Compound & Space group & System & Theory & Remark & E_form [eV per atom] \\
\hline
VCr & Fd-3m & - & SevenNet-0 (machine-learned potential) & - & -0.08 \\
Y₅Pd₄In & P4/mmm & - & r2SCAN+SOC & doubtful: it includes the strain energy of another functional's geometry & -0.86 \\
Y₂RhSn & P2₁/m & - & optB88-vdW & doubtful: it includes the strain energy of another functional's geometry & -0.80 \\
AgTaSe₃ & Cmcm & - & MS-PBEl & doubtful: it includes the strain energy of another functional's geometry & -0.45 \\
TiTa₄Nb₅ & P4/mmm & - & DFT-r2SCAN & - & 0.03 \\
Ag2ZnSiO4 & I-4 & - & DFT-r2SCAN & - & -1.63 \\
NbS2 & P-6m2 & sheet, 1 layer & rVV10 & - & -1.07 \\
Y₃RhPd₂Ga₃ & P6̄2m & - & DFT-PBEsol & - & -0.90 \\
Ti₆Bi₂N & P3̄m1 & - & PET-OMAD-S (machine-learned potential) & - & -0.64 \\
Ba₄Au₂O & I4/mmm & - & DFT-r2SCAN & - & -1.23 \\
TaRh & P2/m & - & DFT-HSE06 & doubtful: it includes the strain energy of another functional's geometry & -0.59 \\
CaRuGa₂ & R3̄m & - & WC & doubtful: it includes the strain energy of another functional's geometry & -0.35 \\
LaRuSbO₆ & P312 & - & MACE-MPA-0 (machine-learned potential) & - & -2.06 \\
CsNaPo & P4/nmm & - & DFT-HSE06 & - & -1.04 \\
MgHgZn₂Te₃Se & P1 & - & DFT-r2SCAN & - & -0.64 \\
Nb₃Rh & Fm3̄m & - & DFT (LDA) & doubtful: it includes the strain energy of another functional's geometry & -0.21 \\
In₄Al₅GaAs₈Bi₂ & C2 & - & DFT-PBEsol & - & -0.20 \\
La₄Y₃AlO₁₂ & P1̄ & - & DFT-PBEsol & - & -3.50 \\
La₂Lu₂Te₂SeS & P2/m & - & r2SCAN+SOC & doubtful: it includes the strain energy of another functional's geometry & -1.77 \\
Y₂Sc₂InN₅ & C2 & - & OFR2 & doubtful: it includes the strain energy of another functional's geometry & -1.62 \\
Hg3Te2Se & Pm & - & DFT (LDA) & doubtful: it includes the strain energy of another functional's geometry & -0.13 \\
TaNiTe₂ & Pmna & - & vdW-DF-C09 & doubtful: it includes the strain energy of another functional's geometry & -0.31 \\
Mg₄NbRh₅ & P4/mmm & - & OFR2 & doubtful: it includes the strain energy of another functional's geometry & -0.45 \\
Mo₂Te₃S & Cm & - & SG4 & doubtful: it includes the strain energy of another functional's geometry & -0.45 \\
Nb4VIr5 & P4/mmm & - & rev-vdW-DF2 & doubtful: it includes the strain energy of another functional's geometry & -0.51 \\
ZrHgS₂ & C2/c & - & DFT-r2SCAN & - & -1.33 \\
Sr₂ScAgTe₄ & P2/m & - & WC & doubtful: it includes the strain energy of another functional's geometry & -1.15 \\
Rb₄HfTe₄ & I4̄2m & - & DFT-HSE06 & - & -1.16 \\
RhNbO₄ & P2/c & - & DFT (LDA) & doubtful: it includes the strain energy of another functional's geometry & -2.11 \\
Sr₂PdGa₃ & P6̄m2 & - & DFT-r2SCAN & - & -0.64 \\
GeSi₄ & I4₁/amd & - & DFT-r2SCAN & - & 0.01 \\
Pt₄NiAu & P4/mmm & - & PET-OMat-S (machine-learned potential) & - & -0.03 \\